Calculated properties

## Sc2Ga4AlInO12 in C2
r2SCAN results
mixing energy relative to ScGa₂AlO₆ and ScGa₂InO₆ in the C2/c structure: 17.31 meV atom⁻¹